{"formula": "TiSeTe", "sg": "R3m, no. 160", "xc": "PBE+D3(BJ)", "remark": "doubtful", "lattice parameter c [angstrom]": 19.49}
{"formula": "orthorhombic Co2P", "case": "under biaxial strain of +2.4% in the (100) plane", "xc": "DFT-LDA", "strain energy [meV atom⁻¹]": 11.77, "mean in-plane stress σ∥ (positive = tensile) [GPa]": 7.411}
{"formula": "WNbS3Se", "sg": "P3m1, no. 156", "xc": "PBE+D3(BJ)", "DOS within ~0.2 eV of EF [states/eV per atom]": 0.454}
{"formula": "ScGaO3", "sg": "R3c", "xc": "hybrid DFT (HSE06)", "calculated energy band gap [eV]": 5.72}